Computed values

A neutral Cu vacancy (site 2 of 2) in Pt2Cu3 (C2/m) (30-atom cell) was studied in r²SCAN, where its electronic density of states near the Fermi level (within about 0.4 eV) equals 0.608 states/eV per atom. A Nb atom occupying a Mo lattice site (site 2 of 4) in TaMo15 (Pm-3m, no. 221) (1 in 30) was studied in HSE06, where its substitutional energy equals -0.47 eV. Within r²SCAN, neutral antisite Se on the Te sublattice (next to 1 Cd and 3 Hg) in Cd2Hg4Se3Te3 (Cm, no. 8) (36-atom cell) is found to have a calculated HOMO-LUMO gap of 0.018 eV. Within EAM (force field), the (010) surface plane of Pd4Au3 (Immm, no. 71) (3.9 Å film) is found to have a surface energy per unit area of 1.40 J/m^2. NiAl2B2 (P4/mbm, no. 127) was studied in r²SCAN, where its electronic density of states near the Fermi level (within about 0.4 eV) equals 0.275 states/eV per atom. Within r²SCAN, a Na atom occupying a Ba lattice site in Ba2Nb5O9 (P4/mmm, no. 123) (1 in 4) is found to have a unit cell dimension a of 4.156 angstrom, a unit-cell edge length c of 12.23 angstrom, a mean dopant–neighbour distance over the 12 closest atoms of 2.914 angstrom and a change in cell volume per atom of -1.231 %. A Sb atom occupying a Te lattice site in Cu3NiTe4 (P-43m, no. 215) (1 in 16) was studied in AM05 (remark: doubtful: it includes the strain energy of another functional's geometry), where its substitutional energy equals 0.48 eV. Al substituting for Sn in Pb5SnS5Te (P3m1) (1 in 4) was studied in LDA (remark: doubtful: the cells may differ in a second way, such as a distortion that only some of them made, so their differences needn't come from the stated change), where its calculated max. energy gap near E_F equals 0.557 eV. Within PBEsol+SOC, the (100) surface plane of double perovskite Sr2CoOsO6 (I4/m, no. 87) (5.5 Å film) (remark: doubtful) is found to have a magnetization M of 0.15 Bohr magnetons per atom. A Sb atom occupying an In lattice site in chalcopyrite CuInSe2 (I-42d, no. 122) (1 in 8) was studied in BEEF-vdW (remark: doubtful: it includes the strain energy of another functional's geometry), where its substitutional energy equals 1.51 eV. SrLa3Al8 (Cm) was studied in MS0, where its electronic density of states near the Fermi level (within about 0.4 eV) equals 0.526 states/eV per atom. Within PBEsol, Co2Pt4Ni3 (C2/m, no. 12) is found to have a longitudinal sound speed in the polycrystalline material of 4.857 km s⁻¹, a shear sound speed (polycrystalline) of 2.381 km s⁻¹ and a Debye temperature (elastic) of 341.0 K. VPtGa (I4mm, no. 107) was studied in r²SCAN, where its electronic density of states near the Fermi level (within about 0.2 eV) equals 0.760 states/eV per atom and its ⟨v_F⟩ equals 2.430 10⁵ m/s. Na4SeS3 (P3m1) was studied in PBEsol, where its bulk elastic modulus equals 27 GPa. ordered Hf0.125Zr0.875Si (Cm, no. 8) was studied in optB88-vdW, where its electronic density of states near the Fermi level (within about 0.4 eV) equals 0.316 states/eV per atom. Within r²SCAN, a neutral H interstitial defect in AgCu4Zn8 (C2/m, no. 12) (26-atom cell) is found to have an electronic density of states near the Fermi level (within about 0.4 eV) of 0.172 states/eV per atom. Within PBEsol, In2GaAs2Sb (Pm, no. 6) is found to have a bulk elastic modulus of 54 GPa. Within PBEsol, a neutral Ti vacancy (next to 4 C and 2 N) in Ti3VC2N2 (P4/mmm, no. 123) (32-atom cell, from the pure elements) is found to have a defect formation energy of 6.18 eV. A neutral Si vacancy in a sheet of SiBiTe3 (30-atom cell, from the pure elements) was studied in MACE-MPA-0+D3(BJ) (machine-learned potential), where its defect formation energy equals 1.44 eV. The (100) surface of Pt4Cu3Al (C2/m) (9.9 Å film) was studied in vdW-DF3-opt1, where its electronic density of states near the Fermi level (within about 0.2 eV) equals 0.368 states/eV per atom. Within r²SCAN+D4, the (100) surface of SrIn2I4 (C2/m) (12.2 Å film) is found to have an E_vac − E_VBM of 5.83 eV. Within r²SCAN+D4, ordered Mg0.5Zn0.5S (I-42d, no. 122) is found to have a mean atomic volume of 20.9 Å³ per atom. Within r²SCAN+D3(BJ), a 2D form of Hf2ZrS4Te2 (C2/m, no. 12) (2 layers) is found to have a calculated minimum direct band gap of 0.411 eV. The (100) surface of Mg2C3 (C2/m) (9.3 Å film) was studied in mBEEF, where its E_vac − E_CBM equals 3.09 eV. Within LDA, the (11-20) surface of Cs2K2CdP2 (R-3m) (14.4 Å film) is found to have an E_vac − E_CBM of 2.47 eV. GaB4P5 (Imm2, no. 44) was studied in r²SCAN, where its unit cell dimension a equals 3.314 angstrom, its unit-cell edge length b equals 16.74 angstrom and its unit-cell edge length c equals 4.737 angstrom. VSn3S6Se2 (Cm) was studied in CAM-B3LYP (remark: doubtful), where its calculated max. energy gap near E_F equals 3.448 eV and its calculated HOMO-LUMO gap equals 3.448 eV. Within mBEEF, Ta2CN (Cmc21) is found to have an electronic density of states near the Fermi level (within about 0.2 eV) of 0.494 states/eV per atom. Within HSE06, Al4B2N2AsP3 (P1) is found to have a ΔE_f of -0.61 eV/atom. A Zn atom occupying a Cu lattice site (site 2 of 3) in Pd4AuCu3 (P4/mmm, no. 123) (1 in 12) was studied in PBEsol, where its substitutional energy equals -1.14 eV. LiZnCdGaSe4 (I-4) was studied in MACE-MPA-0 (machine-learned potential), where its arithmetic mean of the Voigt and Reuss shear moduli equals 18.45 GPa, its Hill Young's modulus E_H equals 47.98 GPa, its highest zone-center phonon frequency of the computed cell equals 322.7 1/cm, its excess enthalpy over a mechanical mixture of I-42m LiZn2GaSe4 and I-42m LiCd2GaSe4 equals 0.354 meV/atom, its isotropic Poisson ratio (VRH) equals 0.300 and its longitudinal sound speed in the polycrystalline material equals 3.727 km s⁻¹. Cu4Hg2SiGeS4Se4 (P1, no. 1) was studied in PBEsol, where its excess enthalpy over a mechanical mixture of C2 Cu2HgGeS2Se2 and C2 Cu2HgSiS2Se2 equals 1.291 meV/atom.